CoPO3F·3H2O (P-1, #2) was studied in r2SCAN+U+rVV10, where its mean Co Bader volume equals 9.2 Å³, its mean H Bader volume equals 1.7 Å³, its mean P Bader volume equals 2.8 Å³, its mean O Bader volume equals 15.5 Å³ and its mean F Bader volume equals 14.6 Å³. Within DFT (r2SCAN), BaMg6In2 (P4/mmm, #123) is found to have a density of states at the Fermi level of 0.36 per eV per atom.